## monoclinic HfO2(-111) hydroxylated to 2.3 bridged and 2.3 terminal OH groups/nm², surface Hf atom (bonded to 6 O, and to F of the adsorbate; 1.8 Å below the adsorbate-free surface's top heavy atom) beside intact adsorbed CH3F, adsorbed at a surface density of 0.76 × 10¹⁴ per cm²
PBEsol ΔSCF on r2SCAN+rVV10 geometries results
remark: its lab check passed, but had no case like this; its calibration, in a metal, may not carry over; less sure for a transition metal in a compound
binding energy E_b of the hafnium 4f7/2 level with respect to the vacuum level of the surface without adsorbates (calibrated to one measured line): 21.23 eV